Simulation summary

According to r2SCAN, a neutral Y-on-Zr antisite in YZr2Cu9 (R-3m) (36-atom cell) has an electronic density of states near the Fermi level (within about 0.4 eV) of 0.668 states/eV per atom.
At the HSE06 level, a vanadium dopant on a Ti site (12-fold site) in Ti₃B₂ (P4/mbm, #127) (substitution level 1/18) shows an electronic density of states near the Fermi level (within about 0.4 eV) of 0.706 states/eV per atom.
According to PBEsol, Hf_La in LaRu₂AlO₆ (Pmn2₁, #31) (substitution level 1/4) has an electronic density of states near the Fermi level (within about 0.4 eV) of 0.587 states/eV per atom.
According to HSE06, a neutral Te-on-In antisite (next to 3 S and 3 Te) in In2Ga2STe3 (R3m) (32-atom cell) has an electronic density of states near the Fermi level (within about 0.4 eV) of 0.333 states/eV per atom.
At the r2SCAN level, V_Ge⁰ in TaWGe₂Si₂ (P4/mmm, #123) (24 atoms/cell) shows an electronic density of states near the Fermi level (within about 0.4 eV) of 0.376 states/eV per atom.
At the r²SCAN+SOC level, Hf_Zr (site 2 of 3) in Zr₃Al₂ (P4₂/mnm, #136) (substitution level 1/24) shows an electronic density of states near the Fermi level (within about 0.4 eV) of 0.940 states/eV per atom.
According to HSE06, Ga_Zn in Ca₂Rh₃Zn (R-3m, #166) (substitution level 1/4) has an electronic density of states near the Fermi level (within about 0.4 eV) of 0.409 states/eV per atom.
At the r2SCAN level, Ga substituting for Si in V3Si (C2) (1 in 8) shows an electronic density of states near the Fermi level (within about 0.4 eV) of 0.865 states/eV per atom.
According to PBEsol, Ir₄CuGa₃ (Fmmm, #69) has an electronic density of states near the Fermi level (within about 0.4 eV) of 0.382 states/eV per atom.
According to SOGGA, La2PuB6C3 (R-3m) (remark: not the ground state) has an electronic density of states near the Fermi level (within about 0.4 eV) of 0.637 states/eV per atom, a spin polarisation near the Fermi level of 58.82 %, a largest atomic spin magnetic moment of 4.801 Bohr magnetons and an excess enthalpy over a mechanical mixture of R-3m PuB₂C and R-3m LaB₂C of 68.33 meV/atom.
At the r2SCAN level, Ge_Si (site 1 of 2) in Hf₂MoPtSi₂ (Pmc2₁, #26) (substitution level 1/8) shows an electronic density of states near the Fermi level (within about 0.4 eV) of 0.565 states/eV per atom.
At the HSE06 level, V_C⁰ (site 1 of 2) in Zr₈C₃N₄ (C2/m, #12) (30 atoms/cell) shows an electronic density of states near the Fermi level (within about 0.4 eV) of 0.244 states/eV per atom.
At the BEEF-vdW level, Mg₅YAg₆ (P2/m, #10) shows an electronic density of states near the Fermi level (within about 0.4 eV) of 0.367 states/eV per atom.
According to HSE06, MnNi₃Te₃Se (R3m, #160) has an electronic density of states near the Fermi level (within about 0.4 eV) of 0.423 states/eV per atom.
At the optPBE-vdW level, Cu₈Zn₂GaGe (P-1, #2) shows an electronic density of states near the Fermi level (within about 0.4 eV) of 0.265 states/eV per atom.
At the r2SCAN level, TaV2Ga (P4/mmm) shows an electronic density of states near the Fermi level (within about 0.4 eV) of 0.794 states/eV per atom.
At the BEEF-vdW level, Ta₂PtAl₃ (P6₃/mmc, #194) shows an electronic density of states near the Fermi level (within about 0.4 eV) of 0.397 states/eV per atom.
At the r²SCAN+SOC level, TaNb₂MoW₁₂ (Fmmm, #69) shows an electronic density of states near the Fermi level (within about 0.4 eV) of 0.385 states/eV per atom.
According to MS-PBEl, Ag_Pt in Pt₂Cu₅Ge (Pbam, #55) (substitution level 1/8) has an electronic density of states near the Fermi level (within about 0.4 eV) of 0.333 states/eV per atom.
According to HSE06, Al_Cu⁰ in TiCuAl (P-6m2, #187) (36 atoms/cell) has an electronic density of states near the Fermi level (within about 0.4 eV) of 0.479 states/eV per atom.
At the HSE06 level, Au substituting for Ag in Ba2AgZn3 (Fmmm) (1 in 4) shows an electronic density of states near the Fermi level (within about 0.4 eV) of 0.610 states/eV per atom.
At the r²SCAN+SOC level, Mo_Nb⁰ (site 2 of 4) in Nb₇Mo (P4/mmm, #123) (32 atoms/cell) shows an electronic density of states near the Fermi level (within about 0.4 eV) of 1.195 states/eV per atom.
At the PBEsol level, MnPtCu₂ (P4/mmm, #123) shows an electronic density of states near the Fermi level (within about 0.4 eV) of 0.408 states/eV per atom, a spin polarisation near the Fermi level of -31.81 % and a largest atomic spin magnetic moment of 3.761 Bohr magnetons.
According to PBEsol, Zn_Mg in BaSrMgIn (F-43m, #216) (substitution level 1/8) has an electronic density of states near the Fermi level (within about 0.4 eV) of 0.771 states/eV per atom.
At the HSEsol level, a neutral Ti vacancy in TiTaNi2Si2 (Amm2) (24-atom cell) shows an electronic density of states near the Fermi level (within about 0.4 eV) of 0.475 states/eV per atom.
At the r2SCAN level, LaY₂Ag₃ (P4/mmm, #123) shows an electronic density of states near the Fermi level (within about 0.4 eV) of 0.802 states/eV per atom.
At the HSE06 level, Y₆AsSb₅ (C2/m, #12) shows an electronic density of states near the Fermi level (within about 0.4 eV) of 0.100 states/eV per atom.
According to r2SCAN, PdCuAu₆ (I4/mmm, #139) has an electronic density of states near the Fermi level (within about 0.4 eV) of 0.331 states/eV per atom.
At the PBEsol level, V_In⁰ in NbMn₄In (F-43m, #216) (24 atoms/cell) shows an electronic density of states near the Fermi level (within about 0.4 eV) of 1.249 states/eV per atom, a spin polarisation near the Fermi level of 28.22 %, a total magnetic moment per cell of 8.937 Bohr magnetons and a largest atomic spin magnetic moment of 1.141 Bohr magnetons.
According to HISS, Au_Zn in Zr₄ZnInC₂ (P-6m2, #187) (substitution level 1/4) has an electronic density of states near the Fermi level (within about 0.4 eV) of 0.400 states/eV per atom.
According to HSE06, Ag substituting for Rh in Rh2Pd13 (P-1) (1 in 4) has an electronic density of states near the Fermi level (within about 0.4 eV) of 0.623 states/eV per atom and a spin polarisation near the Fermi level of -69.44 %.
At the BEEF-vdW level, SnGe6Si (R3m) shows an electronic density of states near the Fermi level (within about 0.4 eV) of 0.047 states/eV per atom.